First-principles data

harmonic transition-state theory on optB88-vdW//rev-vdW-DF2 run on surface reaction MoO2Cl2_ad → MoO2Cl_ad + Cl_ad on Si-terminated Mo3Si(110) in the presence of 11.8 coadsorbed O per nm², surface cell area 1.35 nm² (remark: the same calculation in rev-vdW-DF2 missed its lab check on clean surfaces' barriers; the surface itself rearranges; the layer rearranges into a higher form than its reference, and a lower one may exist; it may split as it lands; the layer has a lower arrangement that the search missed) finished: log10 of the rate constant of the forward reaction in s⁻¹ at 200 °C = 6.7, log10 of the rate constant of the forward reaction in s⁻¹ at 300 °C = 7.7, log10 of the rate constant of the forward reaction in s⁻¹ at 400 °C = 8.3
r²SCAN run on ZrSi2 (Cmcm), free-standing wire, 1.32 nm across and running along [100],, 30-atom Zr10Si20 repeat unit (remark: partly reconstructed from the ideal cut) finished: g(EF), electronic density of states per atom at the Fermi level = 0.384 states/(eV atom)
RPBE//r2SCAN+rVV10 run on hydroxylated α-cristobalite SiO2(101) (single silanols, 4.9 OH/nm²), reaction In-O-H* + Sn(NMe2)4 → In-O-Sn(NMe2)3* + HNMe2 (next cycle's ligand exchange; following O-H* + InMe3 → O-InMe2* + CH4 and then O-InMe2* + H2O → O-InMe(OH)* + CH4 and then O-InMe(OH)* + H2O → O-In(OH)2* + CH4; the grafted In is bonded to one O and one OH of the surface), 1.63 nm² supercell (remark: r2SCAN+rVV10 missed its lab check on barriers; a barrierless path may exist; a higher saddle may lie on the way; a lower path may exist; the starting surface has a lower form) finished: Ea (from the adsorbed state) = 0.41 eV, TS energy relative to isolated reactants = 0.03 eV, activation barrier for the reverse reaction, starting from the adsorbed products = 0.44 eV, overall ΔE‡ including the desorption step (greatest rise from any state to any that follows it) = 0.41 eV
HISS + transition-state theory with a kT/h prefactor run on vacant O site near the interface of Al-doped HfO2/SiO2 on Si(001), 0.8 Å into the amorphous SiO2 from interface 2, the first interface of SiO2 with HfO2, total charge +1, reaction: among the atoms of Si-H-Si, a step that breaks Si-H, O-Si and Hf-O and forms Si-Si, O-Hf, O-Hf, O-H, O-Hf and O-Al (remark: one path at one site in one model; a more direct path may be much lower; an end point may not be fully relaxed; may include a change elsewhere in the stack; the start differs between HSE06 and r2SCAN; not checked against measurements) finished: log10(k_forward [s⁻¹]), ZPE included, at 125 °C = -25.4, log10(k_forward [s⁻¹]), ZPE included, at 400 °C = -9.5